[HSE06 hybrid DFT] V_Ga close to the coherent Al0.25Ga0.75N/GaN(0001) heterointerface, Al0.25Ga0.75N strained to GaN, 4.2-Å depth in GaN relative to interface 2, (000-1) (N-polar) GaN face adjoining Al0.25Ga0.75N, bonded to 4 N atoms (remark: one site in one model; this method missed its lab check): transition level above valence band of GaN (0/-1) = 1.39 eV, transition level below conduction band of GaN (0/-1) = 1.82 eV, transition level above valence band of Al0.25Ga0.75N (0/-1) = 1.56 eV, transition level below conduction band of Al0.25Ga0.75N (0/-1) = 2.15 eV, transition level above valence band of GaN (-1/-2) = 1.82 eV, transition level below conduction band of GaN (-1/-2) = 1.40 eV
[r2SCAN meta-GGA] oxygen vacancy near the Al2SiO5/GaN(0001) interface, 5.0 Å from interface 1 into the amorphous Al2SiO5, Ga-polar (0001) GaN/Al2SiO5 interface, site with 2 Al + 1 Si neighbours (remark: one site in one model; a metastable level in HSE06; the same calculation in HSE06 missed its lab check): transition level above valence band of GaN (+1/0) = 1.57 eV
[HSE06 hybrid DFT] V_O–H complex near the Al2O3/GaN(0001) interface, 4.8 Å into amorphous Al2O3 from interface 1 (Ga face, (0001), of GaN) (remark: one site in one model; the passivant doesn't stay bonded at the defect; includes a wider rearrangement of the stack; this method missed its lab check): transition level above valence band of GaN (+3/+1) = 2.17 eV
[HSE06 hybrid DFT] a Ga dangling bond (backed by three N) with Mg in place of the Ga near the interface of Si3N4 on the polar faces of GaN, 0.6 Å into the GaN from interface 1, the Ga face, (0001), of GaN against Si3N4 (remark: one site in one model; a metastable level; the defect moves or rebonds away from this site; this method missed its lab check): transition level above valence band of GaN (-1/-2) = 2.91 eV